formula, symmetry, system, functional, result, experiment
HgIn4Te3, P-43m, -, r2SCAN+rVV10, density 5.78 g/cm³; energy above competing phases 127 meV/atom; cohesive energy 2.56 eV/atom; states at Fermi level 0.01 per eV per atom, -
Mg2Al2Te2S3, P-3m1, -, r²SCAN, density 3.40 g/cm³; energy above competing phases 32 meV/atom; cohesive energy 3.83 eV/atom, -
Ag2OsBr6, R-3, -, r2SCAN+rVV10, density 6.23 g/cm³; energy above competing phases 2 meV/atom; cohesive energy 2.96 eV/atom, -
Nd4InSe3, I4/mmm, -, r²SCAN, density 6.83 g/cm³; energy above competing phases -11 meV/atom; states at Fermi level 0.30 per eV per atom, -
fairfieldite (Ca2Mn(PO4)2·2H2O), -, -, r2SCAN+U+rVV10, density 3.15 g/cm³; energy above competing phases -7 meV/atom, "density 3.095 g/cm³ (fairfieldite, single crystal, X-ray density, X-ray diffraction)"
Nb8Al16C20F, R-3m, no spin, r²SCAN, density 4.71 g/cm³; cohesive energy 6.13 eV/atom; states at Fermi level 0.154 per eV per atom, -
ThNiGe2, Cmcm, -, r²SCAN, density 9.71 g/cm³; energy above competing phases -42 meV/atom; cohesive energy 5.34 eV/atom; states at Fermi level 0.31 per eV per atom, -
Sr3Fe2(SeO3)6, R-3c, -, r2SCAN+U, density 4.26 g/cm³; energy above competing phases -25 meV/atom, -
Ba15CaTi24O64, Cm, -, r²SCAN, density 4.77 g/cm³; energy above competing phases 78 meV/atom; cohesive energy 6.45 eV/atom, -
LaPm2Si4, Immm, -, r²SCAN, density 5.66 g/cm³; energy above competing phases -24 meV/atom; states at Fermi level 0.36 per eV per atom, -
Ba2Ni2Ga, R-3m, -, r2SCAN+rVV10, density 5.44 g/cm³; energy above competing phases 1 meV/atom; cohesive energy 3.69 eV/atom; states at Fermi level 0.77 per eV per atom, -
In7IrSe20, P1, -, r2SCAN+rVV10, density 5.50 g/cm³; energy above competing phases 102 meV/atom; cohesive energy 3.23 eV/atom, -
Cd4SeS3, P-43m, -, r2SCAN+rVV10, density 5.02 g/cm³; energy above competing phases 6 meV/atom; cohesive energy 2.92 eV/atom, -
TiCoRuGa, F-43m, -, r²SCAN, density 8.89 g/cm³; energy above competing phases -2 meV/atom; cohesive energy 5.22 eV/atom; states at Fermi level 0.06 per eV per atom, -
La2Si3O9, P63/m, -, r²SCAN, density 4.16 g/cm³; energy above competing phases 42 meV/atom; cohesive energy 6.72 eV/atom, -
CoGaAl, Pmmm, -, r²SCAN, density 5.90 g/cm³; energy above competing phases 76 meV/atom; cohesive energy 4.00 eV/atom; states at Fermi level 0.46 per eV per atom, -